Simulation summary

gaseous SnCl4⁺, doublet, cation of: tin tetrachloride by ωB97X-D3(BJ) -> zero-point vibrational energy 0.133 eV, lowest harmonic vibrational wavenumber 79 1/cm, highest vibrational frequency in the harmonic approximation 477 1/cm
α-AlF3(11-20), ligand transfer F* + Si(CH3)4 → CH3* + SiF(CH3)3, which hands CH3 to a top Al atom (originally bonded to 5 F), 1.39 nm² cell by HSE06-D3(BJ)//r²SCAN+rVV10 (remark: not checked against measurements) -> binding energy of the reactant on the surface before reaction (negative if bound) -0.66 eV, ΔE (separated reactants → separated products) 0.16 eV, reaction energy before product desorption, relative to the separated reactants -0.62 eV, E_des of the gaseous product 0.78 eV
cyclo[CCH(O)CH₂CH₂CCHCH₂CH]* → CCHCH₂CHCCH₂CH₂CHO* on Ru(0001) by RPBE//rev-vdW-DF2 (remark: not checked against measurements) -> ΔE of reaction with adsorbates at infinite separation -0.53 eV
hexagonal TaSi₂ (P6₂22, No. 180), random vacancies on the Ta sublattice, concentration 37% on the tantalum sublattice, 12.2 per 100 sites overall by GGA-PBEsol -> minimum Ta–Ta nearest-neighbor distance 3.00 Å, minimum interatomic distance r_min for Ta-Si pairs 2.49 Å, minimum Si–Si nearest-neighbor distance 2.35 Å